First-principles data

bare RuAl (110) substrate, N atom (in C11H22HfN3; bonded to 2 C and Hf; one of 2 alike) of reacted HfCp(NMe2)3 (split into C11H22HfN3 (on Al and Ru) and H (on Ru)), areal coverage of 1.00 per square nanometer by PBEsol ΔSCF on r²SCAN+rVV10 geometries (remark: its lab check passed, but had no case like this; other products may be lower; the hole is probably overscreened in this small cell) -> core-level N 1s binding energy (from the Fermi level, calibrated to one measured line) 398.00 eV
amorphous multicomponent oxide with In, Ga and Zn cations in a mole ratio of 4:1:1, In atom (neighbours O at 2.08, 2.11, 2.17, 2.21 and 2.25 Å; nearest metal Zn at 3.15 Å; 2.44 Å from the defect) at an O vacancy (charge +2; the missing O was bonded to 3 In and 1 Zn; nearest metals Zn at 2.1 Å, In at 2.4 Å, In at 2.7 Å, In at 2.8 Å and Ga at 3.2 Å) by HSE06 ΔSCF on r²SCAN geometries (remark: not checked against measurements; a learned potential made the glass; includes a lasting rearrangement of the glass; without the cell's charged background, about 0.2 eV higher per unit of positive charge) -> core-level In 3d binding-energy shift (relative to its element's mean in the defect-free film) 0.61 eV
a free-standing (001) film of 6 cation layers cut from tetragonal (P42/nmc) ZrO2, indexed on a 3.6 × 3.6 × 5.2 Å cell, with 1 H2O taken up on each face per 26 Å² cell by r²SCAN+rVV10 (remark: not checked against measurements; the film left that phase as it relaxed, and what it became depends on the search) -> mean bond length of O bound to 2 cations (at the surface) 2.00 Å, mean Bader charge of O bound to 2 cations (at the surface) -1.24 e, mean bond length of O bound to 3 cations (at the surface) 2.15 Å, mean Bader charge of O bound to 3 cations (at the surface) -1.36 e, mean bond length of OH bound to 2 cations (at the surface) 2.17 Å, mean Bader charge of OH bound to 2 cations (at the surface) -0.68 e
amorphous HfO2 with 6.7 OH per nm², inhibitor layer of (diethylamino)trimethylsilane (bound by SiMe3(NEt2) + H* → SiC3H9* + C4H11N), 1.19 nm² cell, 0.8 molecules per nm² by r²SCAN+rVV10 (remark: one patch of a glass that a learned potential made) -> fraction of the surface covered by the molecules' van der Waals spheres 0.25, diameter of the widest opening 8.9 Å, mean height of the molecules' top atoms above the surface 3.9 Å
the gas-phase ion-pair formation e⁻ + Si(nPr)F2 → Si(nPr)F⁺ + F⁻ + e⁻ by r²SCAN-D4//ωB97X-D3(BJ) (remark: not checked against measurements) -> thermochemical threshold energy at 0 K 10.15 eV
GeO2/Ge(110), Ge atom (bonded to 4 Ge at 2.45 to 2.48 Å; 0.8 Å into the Ge from the interface) in a stack by r²SCAN ΔSCF on HSE06 geometries (remark: atoms' shifts narrowly missed their lab check; one small model of the interface) -> core-level Ge 2p binding-energy shift (relative to the mean line inside the Ge) 0.08 eV
anatase-phase TiO2 in which 1 Zn and 2 Sb replace Ti atoms in a cell of 8 formula units, most stable configuration found, fully relaxed cell, P2 symmetry by r²SCAN+rVV10 (remark: not checked against measurements) -> effective coordination number of Sb 6, largest displacement of Sb from its ideal site 0.01 Å, mean bond length of Zn 2.071 Å, shortest bond of Zn 2.031 Å, effective coordination number of Zn 5.7, largest displacement of Zn from its ideal site 0.00 Å
Mn-doped wurtzite ZnO with Mn on 8.33% of cation sites, zero external stress, random alloy modelled by one Zn44Mn4O48 SQS by r²SCAN+rVV10 -> volume per cation site 23.64 Å³, c/a ratio 1.610, mean internal parameter u 0.3797, net spin moment of the cell (from a start with parallel spins) 20 μB
anti-CdI2-type tantalum hemicarbide by RPBE//rev-vdW-DF2 (remark: not checked against measurements) -> harmonic enthalpy of formation at 298 K -0.625 eV/atom
Gd-substituted Al0.67Sc0.33N in the rocksalt structure (Gd cation-site fraction 2.08%), zero external stress, random alloy modelled by one Al31Sc16GdN48 SQS by HSE06 on r²SCAN+rVV10 geometries (remark: the same calculation in r2SCAN+rVV10 missed its lab check) -> energy relative to the wurtzite phase 133.5 meV per formula unit
substitutional S on one Si site 2.7 Å below the Si-terminated IrSi(011) surface, b < a < c setting by rev-vdW-DF2 (remark: this method missed its lab check on pure metals) -> substitution energy (S taken from gaseous H2S minus H2, Si returned to solid Si) 1.93 eV
InGaZnO4 quenched into the amorphous state at 270 K ps⁻¹, In atom (neighbours O at 2.10, 2.10, 2.13 and 2.14 Å; H at 2.06 Å; nearest metal Zn at 3.05 Å; 2.06 Å from the defect) at interstitial H (charge 0; as H on metal; nearest metals Zn at 1.8 Å, In at 2.1 Å, In at 2.7 Å, Ga at 3.2 Å and In at 3.5 Å) by HSE06 on r²SCAN geometries (remark: a learned potential made the glass; the structure isn't a minimum in HSE06; this method's Ga and In couplings were 30 to 70% too small in two measured radicals; the isotropic part lacks core polarization; this form is never the stable one in HSE06) -> isotropic ¹¹⁵In hyperfine coupling -384 MHz, principal ¹¹⁵In hyperfine value (smallest in size) -344 MHz, principal ¹¹⁵In hyperfine value (middle in size) -402 MHz, principal ¹¹⁵In hyperfine value (largest in size) -406 MHz